DFT results

Formula, Symmetry, Case, Theory, Remark, Smallest-magnitude principal value of the ²⁷Al hyperfine tensor [MHz], Principal ²⁷Al hyperfine coupling of second-largest magnitude [MHz], Aluminum-27 A-tensor principal value with the largest magnitude [MHz]
wurtzite aluminum nitride, P63mc, "(Ca(Al)–Ge(Al)) defect complex, charge +1, spin 1/2, about C1 symmetry, nucleus: Al with 4 N at 1.86 to 1.90 Å, 1.9 Å from the atom with the most spin, the lower in isotropic coupling's size of 2 such", DFT-HSE06, the isotropic part lacks core polarization, -25.8, -27.8, -28.6